Calculated properties

| crystal | symmetry | theory | result |
|---|---|---|---|
| GaCrSe3 | P-3m1, #164 | r2SCAN+rVV10 fit to orders, Monte Carlo | Curie point from a fit to magnetic orderings 284 K |
| TlMoCl6 | Cm, #8 | HSE | mean atomic volume 32 Å³/atom |
| CsPbTaO4 | Cm, #8 | r²SCAN | computed band gap 3.0 eV |
| Li2Mn2AlP3 | Imm2, #44 | r2SCAN+rVV10 | largest atomic magnetic moment 3.70 μ_B; saturation magnetization 0.00 T; FM stabilisation energy against the most favourable competing order -537 meV per magnetic atom |
| Pd2PbBi | P-6m2, #187 | r²SCAN | mean atomic volume 22 Å³/atom |
| BiAlPoTe4 | I-4, #82 | HSE | computed minimum direct band gap 0.88 eV |
| Ba3NiS5 | I4/mcm, #140 | r²SCAN | formation enthalpy -1.6 eV per atom |
| TlV3O6(SeO3)2 | P63, #173 | r2SCAN+rVV10 | total magnetic moment per atom 0.0 μB/atom |
| LiMn3CrO8 | R3m, #160 | r2SCAN+U | mean atomic volume 10 Å³/atom |
| Ba2P7Cl | P21/m, #11 | GGA-PBE | computed minimum direct band gap 1.89 eV |
| CdSbO2Cl | Cmcm, #63 | r²SCAN | crystal density 6.04 g/cm3; decomposition energy (negative if stable) 38 meV/atom; cohesive energy (E_coh) 3.46 eV per atom |
| TaW3B2 | Fmm2, #42 | r²SCAN | mean atomic volume 13 Å³/atom |